Calculated properties

Crystal  Symmetry  System  Functional  Remark  Result
adsorbate layer of CO on Mo5Si3(110) with Si termination  -  in-plane cell area 1.01 nm²  rev-vdW-DF2  a forced packing, past saturation  WF at 12.9 per nm² 6.36 eV; average net Bader charge on each adsorbate at 12.9 nm^-2 -0.52 e; WF at 14.9 per nm² 6.41 eV; average net Bader charge on each adsorbate at 14.9 nm^-2 -0.53 e
tetragonal HfO2  P42/nmc, #137  O-site Br (Br_{O})  DD-RSH-CAM  this charge state isn't settled  shortest Br–Hf separation, defect charge -2 2.51 Å; magnitude of the Br displacement from its lattice site for defect charge -2 0.45 Å
clean (0001) surface of ruthenium  -  reaction benzotriazole → C6H4N3* + H* (by N-H scission), A = 1.01 nm² per cell  optB88-vdW//r2SCAN+rVV10  not checked against measurements  reaction energy to the adsorbed products relative to the separated reactants (annealed surface) -2.97 eV
gas-phase reaction TaF5 + N2H4 → Ta(NH2NH)F4 + HF  -  -  transition-state theory with Eckart tunneling on CCSD(T)//ωB97X-D3(BJ)  the same calculation in ωB97M-V missed its lab check on rates; the pair may be trapped as a complex; its basis overbinds saddles with such heavy atoms, so the barrier is probably too low  log10 k_HPL at 100 °C (k in cm³/molecule/s) -17.0; log10 k_HPL at 200 °C (k in cm³/molecule/s) -16.4; log10 k_HPL at 300 °C (k in cm³/molecule/s) -16.0; log10 k_HPL at 400 °C (k in cm³/molecule/s) -15.7